When the reaction [C4H9S]* + MoF6 → F* + [C4H9S]MoF5* at a full inhibitor layer of butanethiol (bound by BuSH → C4H9S* + ½ H2; 6.1 per nm²) on bare W(110) (1.48 nm² cell, gas at 10 Pa) is calculated with transition-state theory on optB88-vdW//r2SCAN+rVV10 (remark: not checked against measurements; each molecule is taken to wait as the bound ion; from a constrained structure, not a true saddle; the adsorbed precursor is ionized, so this holds only at about one per cell; the top may be a constrained point on the way into the layer; with estimated vibrations), the log10 of the rate constant of the reaction from the adsorbed state in s⁻¹ (400 °C) is -7.2.
We ran transition-state theory on optB88-vdW//r2SCAN+rVV10 on the reaction [C4H9S]* + HfI4 → I* + [C4H9S]HfI3 at a full inhibitor layer of butanethiol (bound by BuSH → C4H9S* + ½ H2; 6.1 per nm²), less one molecule per cell, on bare Cu(111) (1.48 nm² cell, gas at 10 Pa) (remark: not checked against measurements; from a constrained structure, not a true saddle; the separated products may be too high; with estimated vibrations) and found that its log10 of the net rate per site in s⁻¹, ignoring competing reactions (150 °C) is -12.8, its log10 of the net rate per site in s⁻¹, ignoring competing reactions (250 °C) is -10.6 and its log10 of the net rate per site in s⁻¹, ignoring competing reactions (350 °C) is -9.1.
When trimethylgallium adsorbed on a full inhibitor layer of aniline (bound by aniline → C6H6N* + ½ H2; 4.5 per nm²), less one molecule per cell, on bare TiN(100) surface (1.78 nm² supercell) is calculated with r2SCAN+rVV10, the shortest distance from the molecule's C to the surface's Ti is 2.76 Å, the height of the precursor's Ga above the undisturbed layer's top heavy atom is -1.7 Å and the net Bader charge of the adsorbed molecule is -0.03 e.
When the reaction HfCp(NMe2)3 → C11H22HfN3* + H* (by C-H scission; HfCp(NMe2)3 = (cyclopentadienyl)tris(dimethylamido)hafnium) at a full inhibitor layer of butyltrihydroxysilane (bound by Si(nBu)(OH)3 → SiC4H11O3* + ½ H2; 5.1 per nm²), less one molecule per cell, on bare Ru(0001) surface (in-plane cell area 1.57 nm², pressure of the gas 10 Pa) is calculated with transition-state theory on optB88-vdW//r2SCAN+rVV10 (remark: not checked against measurements; a higher saddle may lie on the way; an unconfirmed saddle; the reference layer relaxed to a lower form; with estimated vibrations), the log10 of the rate constant of the reaction from the adsorbed state in s⁻¹ (250 °C) is -17.5.
When the reaction [C6H5O3P]H* + Ru(EtCp)2 → [C6H5O3P]Ru(EtCp)* + EtCpH (Ru(EtCp)2 = bis(ethylcyclopentadienyl)ruthenium) at a full inhibitor layer of phenylphosphonic acid (bound by PhPO3H2 + OH* → PC6H6O3* + H2O; 3.4 per nm²) on amorphous SiO2 film surface with an areal OH density of 4.1/nm² (in-plane cell area 1.45 nm², pressure of the gas 10 Pa) is calculated with transition-state theory on r2SCAN+rVV10 (remark: not checked against measurements; from a constrained structure, not a true saddle; one patch of a glass that a learned potential made; the slab has a lower form; with estimated vibrations), the Arrhenius activation energy of the reaction from the adsorbed state (250 °C) is 2.34 eV, the log10 of the prefactor of the reaction from the adsorbed state in s⁻¹ (250 °C) is 11.1, the log10 of the rate constant of the reaction from the adsorbed state in s⁻¹ (250 °C) is -11.5, the log10 of the reverse rate constant in s⁻¹ (250 °C) is 1.8 and the log10 of the reaction probability per collision (250 °C) is -24.2.
When the reaction O-H* + HfCp(OMe)3 → O-Hf(OMe)3* + CpH (HfCp(OMe)3 = (cyclopentadienyl)trimethoxohafnium) at a full inhibitor layer of butanethiol (bound by BuSH + OH* → C4H9S* + H2O; 3.3 per nm²) on amorphous HfO2 film surface with an areal OH density of 6.7/nm² (in-plane cell area 1.19 nm², pressure of the gas 10 Pa) is calculated with transition-state theory on rev-vdW-DF2//r2SCAN+rVV10 (remark: not checked against measurements; one patch of a glass that a learned potential made; with estimated vibrations), the log10 of the rate constant of the reaction from the adsorbed state in s⁻¹ (250 °C) is -5.9.
We ran rev-vdW-DF2//r2SCAN+rVV10 on the reaction Ge-H* + MoF6 → Ge-MoF5* + HF on (2×1)-reconstructed Si0.5Ge0.5(100) with each dimer atom capped by one H (1.22 nm² supercell) (remark: r2SCAN+rVV10 missed its lab check on barriers; a higher saddle may lie on the way; one random arrangement of the alloy; the path was followed in a higher electronic state) and found that its transition-state energy (relative to the separated reactants) is 0.87 eV.
We ran transition-state theory on optB88-vdW//r2SCAN+rVV10 on the reaction MoH2(C5H5)* + H2 → MoH3(C5H5)* + H* (with that H on an atom that held the fragment) on amorphous Al2O3 with 7.2 OH per nm², carrying the product of O-H* + MoCp2H2 → O-MoH2(C5H5)* + CpH (1.11 nm² cell, gas at 10 Pa) (remark: not checked against measurements; one patch of a glass that a learned potential made; the slab has a lower form) and found that its Arrhenius activation energy of the reaction from the adsorbed state (250 °C) is 1.20 eV, its log10 of the rate constant of the reaction from the adsorbed state in s⁻¹ (250 °C) is -1.3, its log10 of the reverse rate constant in s⁻¹ (250 °C) is 9.2 and its log10 of the forward rate per site in s⁻¹, ignoring the reverse reaction (250 °C) is -8.5.
We ran transition-state theory on ωB97M-V//r2SCAN+rVV10 on the reaction Si-H* + Hf(OtBu)4 → Si-OtBu* + HfH(OtBu)3 (Hf(OtBu)4 = tetrakis(tert-butoxo)hafnium) on (0001) face of 4H-SiC with a single hydrogen atom on every outermost silicon (in-plane cell area 1.56 nm², pressure of the gas 10 Pa) (remark: r2SCAN+rVV10 missed its lab check on sticking probabilities; a lower path may exist; on the hexagonally stacked one of this polytype's two terraces; with estimated vibrations) and found that its log10 of the rate constant of the reaction from the adsorbed state in s⁻¹ (250 °C) is -18.8.
We ran transition-state theory on HSE06-D3(BJ)//r2SCAN+rVV10 on the reaction Mo(NMe2)3* + H2 → MoH(NMe2)2* + HNMe2 on amorphous MoO3 with 4.1 OH per nm² (a model of molybdenum's native oxide), carrying the product of O-H* + Mo(NMe2)4 → O-Mo(NMe2)3* + HNMe2 (1.46 nm² cell, gas at 10 Pa) (remark: not checked against measurements; a spin crossing wasn't calculated; a structure isn't fully relaxed; includes a rearrangement of the surface; its electronic state is in doubt; one patch of a glass that a learned potential made; the precursor's own reaction is doubtful) and found that its log10 of the net rate per site in s⁻¹, ignoring competing reactions (150 °C) is -7.3, its log10 of the net rate per site in s⁻¹, ignoring competing reactions (250 °C) is -5.6, its log10 of the net rate per site in s⁻¹, ignoring competing reactions (350 °C) is -4.3 and its log10 of the net rate per site in s⁻¹, ignoring competing reactions (450 °C) is -3.5.
When an inhibitor layer of acetic acid (bound by AcOH → C2H3O2* + ½ H2) on bare TaN(100) (cubic, distorted) (in-plane cell area 1.54 nm², areal density of 0.6 molecules/nm²) is calculated with r2SCAN+rVV10 (remark: its electronic state is in doubt; r2SCAN+rVV10's magnetism here may be an artefact), the fraction of the surface covered by the molecules' van der Waals spheres is 0.10, the diameter of the widest opening is 13.0 Å and the mean height of the molecules' top atoms above the surface is 4.0 Å.
We ran HSE06-D3(BJ)//r2SCAN+rVV10 on the reaction O-H* + Ru(dmbd)(CO)3 → O-Ru(CO)3(dmbd·H)* (Ru(dmbd)(CO)3 = tricarbonyl(2,3-dimethylbutadiene)ruthenium) on amorphous InGaZnO4 film surface with an areal OH density of 6.9/nm² (1.16 nm² supercell) (remark: r2SCAN+rVV10 missed its lab check on barriers; a lower path may exist; one patch of a glass that a learned potential made; the slab has a lower form) and found that its activation barrier (from the adsorbed state) is 1.81 eV and its transition-state energy (relative to the separated reactants) is 0.85 eV.
We ran transition-state theory on rev-vdW-DF2//r2SCAN+rVV10 on the reaction O-H* + HfCl4 → O-HfCl3* + HCl at a full inhibitor layer of (dimethylamino)trimethylsilane (bound by SiMe3(NMe2) + H* → SiC3H9* + C2H7N; 2.8 per nm²) on OH-terminated wurtzite ZnO(0001) with a bridging hydroxyl density of 5.6 nm⁻² (in-plane cell area 1.44 nm², pressure of the gas 10 Pa) (remark: not checked against measurements; a surface atom is drawn up, over an unknown barrier; from a constrained structure, not a true saddle; other bonds change too; the polar slab has an unscreened field; the top may be a constrained point on the way into the layer; with estimated vibrations) and found that its log10 of the net rate per site in s⁻¹, ignoring competing reactions (150 °C) is -7.4, its log10 of the net rate per site in s⁻¹, ignoring competing reactions (250 °C) is -6.1 and its log10 of the net rate per site in s⁻¹, ignoring competing reactions (350 °C) is -5.2.